Formula & Symmetry & System & Method & Remark & Result \\
\hline
In4Al2P3Sb3 & P3m1 & -0.8% uniaxial strain along [11-20] & DFT (PBEsol) & - & minimum optical phonon frequency ω$_{min}$ at the Γ point (imaginary modes negative) 25.79 cm⁻¹ \\
NaBO2 & Cmc21 & +1.5% uniaxial strain along [010] & PET-OMat-S+D3(BJ) (machine-learned potential) & doubtful: it relaxed to a cell whose proportions differ from the given one's by over 8% & minimum optical phonon frequency ω$_{min}$ at the Γ point (imaginary modes negative) 12.89 cm⁻¹ \\
Ti$_2$NbV$_2$Fe & C2/m & (100) biaxial strain, ε = -3% & DFT (r2SCAN) & - & minimum optical phonon frequency ω$_{min}$ at the Γ point (imaginary modes negative) 127.0 cm⁻¹ \\
VGeAs & I4mm & - & HSEsol & - & minimum optical phonon frequency ω$_{min}$ at the Γ point (imaginary modes negative) 179.7 cm⁻¹ \\
Ni$_2$NbPO$_7$ & Cm & - & DFT (PBEsol) & not the ground state & minimum optical phonon frequency ω$_{min}$ at the Γ point (imaginary modes negative) 79.15 cm⁻¹ \\
Mg2SrO3 & P-3m1 & - & DFT (LDA) & - & minimum optical phonon frequency ω$_{min}$ at the Γ point (imaginary modes negative) 137.4 cm⁻¹ \\
AgMg$_2$AlO$_4$ & I-42m & - & DFT (PBEsol) & - & minimum optical phonon frequency ω$_{min}$ at the Γ point (imaginary modes negative) 92.40 cm⁻¹ \\
Rb$_2$CdCl$_2$Br$_2$ & I4/mmm & - & DFT (LDA) & - & minimum optical phonon frequency ω$_{min}$ at the Γ point (imaginary modes negative) 43.66 cm⁻¹; average electronic part of the relative permittivity 3.258; directionally averaged long-wavelength refractive index 1.805; extraordinary minus ordinary refractive index 0.008 \\
L12 VPt$_3$ & - & +1.5% axial strain in the [001] direction & hybrid DFT (HSE06) & - & minimum optical phonon frequency ω$_{min}$ at the Γ point (imaginary modes negative) 116.0 cm⁻¹ \\
BaY2S2Se2 & Cccm & - & MACE-MPA-0 (machine-learned potential) & - & minimum optical phonon frequency ω$_{min}$ at the Γ point (imaginary modes negative) -50.53 cm⁻¹ \\
CaLa$_2$Cu & R-3m & - & hybrid DFT (HSE06) & - & minimum optical phonon frequency ω$_{min}$ at the Γ point (imaginary modes negative) 37.59 cm⁻¹ \\
RhAsSe & P2$_1$3 & - & DFT (r2SCAN) & - & minimum optical phonon frequency ω$_{min}$ at the Γ point (imaginary modes negative) 128.6 cm⁻¹; average electronic part of the relative permittivity 18.74; directionally averaged long-wavelength refractive index 4.329; extraordinary minus ordinary refractive index 0.000 \\